Task: estimate the r²SCAN result for the (110) surface plane of Zr3Se4 in C2/m (t_film = 10.4 Å).
Answer: workfunction 4.18 eV

Q: What does r2SCAN+SOC give for the (010) surface plane of LaPdGa2Si in Imm2 (t_film = 12.6 Å)?
A: The workfunction is 3.83 eV.

Q: What does optB88-vdW give for a (001) film of SrMg6La5 (about 8 Å thick ({110} on the underlying cubic axes))?
A: The workfunction is 2.79 eV.

Q: What does HISS give for the (100) surface plane of ZnAl in P4/nmm (t_film = 12.7 Å)?
A: The workfunction is 4.04 eV.